DFT results

Crystal	Case	Method	Remark	Result
an isolated pair of neutral I and Tl atoms	lowest electronic state found, head-on collision, by centre-of-mass energy	scalar-relativistic PBE0	not checked against measurements	distance of closest approach (at 300 eV) 1.048 Å; distance of closest approach (at 1000 eV) 0.785 Å; distance of closest approach (at 3000 eV) 0.576 Å
an isolated pair of neutral Cl and Mo atoms	lowest electronic state found, head-on collision, by centre-of-mass energy	scalar-relativistic r²SCAN	not checked against measurements	distance of closest approach (at 1000 eV) 0.547 Å; distance of closest approach (at 3000 eV) 0.3744 Å
isolated neutral Ni–Kr diatomic system	lowest-lying state found, central collision (b = 0), energy in the centre-of-mass frame	scalar-relativistic ωB97M-V	not checked against measurements	distance of closest approach (at 1 eV) 2.065 Å; distance of closest approach (at 3 eV) 1.771 Å; distance of closest approach (at 10 eV) 1.510 Å; distance of closest approach (at 30 eV) 1.271 Å; distance of closest approach (at 100 eV) 1.010 Å; distance of closest approach (at 300 eV) 0.800 Å
isolated neutral N–Sb diatomic system	lowest-lying state found, central collision (b = 0), energy in the centre-of-mass frame	scalar-relativistic r²SCAN	not checked against measurements	distance of closest approach (at 1 eV) 1.478 Å; distance of closest approach (at 3 eV) 1.427 Å; distance of closest approach (at 10 eV) 1.313 Å; distance of closest approach (at 30 eV) 1.146 Å; distance of closest approach (at 100 eV) 0.897 Å; distance of closest approach (at 300 eV) 0.665 Å
isolated neutral Lu–Ir diatomic system	lowest-lying state found, central collision (b = 0), energy in the centre-of-mass frame	scalar-relativistic MP2	not checked against measurements; lacks spin-orbit coupling, which matters here; less sure, as one determinant describes the pair poorly	distance of closest approach (at 100 eV) 1.186 Å
isolated system of two neutral tin atoms	lowest-lying state found, central collision (b = 0), energy in the centre-of-mass frame	scalar-relativistic ωB97M-V	not checked against measurements	distance of closest approach (at 1 eV) 2.080 Å; distance of closest approach (at 3 eV) 1.968 Å; distance of closest approach (at 10 eV) 1.753 Å; distance of closest approach (at 30 eV) 1.511 Å; distance of closest approach (at 100 eV) 1.234 Å; distance of closest approach (at 300 eV) 0.992 Å
isolated neutral Kr–Hg diatomic system	lowest-lying state found, central collision (b = 0), energy in the centre-of-mass frame	scalar-relativistic PBE0	not checked against measurements	distance of closest approach (at 1 eV) 2.590 Å; distance of closest approach (at 3 eV) 2.227 Å; distance of closest approach (at 10 eV) 1.845 Å; distance of closest approach (at 30 eV) 1.529 Å; distance of closest approach (at 100 eV) 1.215 Å; distance of closest approach (at 300 eV) 0.962 Å
an isolated pair of neutral Ar and Au atoms	lowest electronic state found, head-on collision, by centre-of-mass energy	scalar-relativistic CCSD(T)	not checked against measurements	distance of closest approach (at 1000 eV) 0.620 Å
isolated neutral Li–Se diatomic system	lowest-lying state found, central collision (b = 0), energy in the centre-of-mass frame	scalar-relativistic LDA	not checked against measurements	distance of closest approach (at 1 eV) 1.484 Å; distance of closest approach (at 3 eV) 1.385 Å; distance of closest approach (at 10 eV) 1.183 Å; distance of closest approach (at 30 eV) 0.923 Å; distance of closest approach (at 100 eV) 0.663 Å; distance of closest approach (at 300 eV) 0.4656 Å
isolated neutral Ar–Pd diatomic system	lowest-lying state found, central collision (b = 0), energy in the centre-of-mass frame	scalar-relativistic CCSD(T)	not checked against measurements	distance of closest approach (at 1 eV) 1.979 Å; distance of closest approach (at 3 eV) 1.794 Å; distance of closest approach (at 10 eV) 1.554 Å; distance of closest approach (at 30 eV) 1.307 Å; distance of closest approach (at 100 eV) 1.029 Å; distance of closest approach (at 300 eV) 0.804 Å
isolated neutral Ne–In diatomic system	lowest-lying state found, central collision (b = 0), energy in the centre-of-mass frame	scalar-relativistic CCSD(T)	not checked against measurements	distance of closest approach (at 1 eV) 2.103 Å; distance of closest approach (at 3 eV) 1.791 Å; distance of closest approach (at 10 eV) 1.487 Å; distance of closest approach (at 30 eV) 1.237 Å; distance of closest approach (at 100 eV) 0.973 Å; distance of closest approach (at 300 eV) 0.720 Å
isolated neutral Cr–Fe diatomic system	lowest-lying state found, central collision (b = 0), energy in the centre-of-mass frame	scalar-relativistic Hartree-Fock	not checked against measurements	distance of closest approach (at 3 eV) 1.942 Å; distance of closest approach (at 10 eV) 1.517 Å; distance of closest approach (at 30 eV) 1.175 Å; distance of closest approach (at 100 eV) 0.903 Å; distance of closest approach (at 300 eV) 0.695 Å; distance of closest approach (at 1000 eV) 0.511 Å